Computed values

Q: What does HISS give for interstitial O near the interface of amorphous HfO2 on amorphous InGa3Zn2O8 (3.1 Å into the amorphous HfO2 from interface 1, bonded to 1 Hf + 2 O at charge +2, bonded to 4 Hf at charge -2) (remark: one site in one model; a metastable level in HSE06; includes a wider rearrangement of the stack; the defect moves or rebonds away from this site; not converged with the cell's size; its depth differs with its charge; the same calculation in HSE06 missed its lab check)?
A: The defect level (0/-1) above EV of a-InGa3Zn2O8 is 2.79 eV and the defect level (-1/-2) above EV of a-InGa3Zn2O8 is 2.49 eV.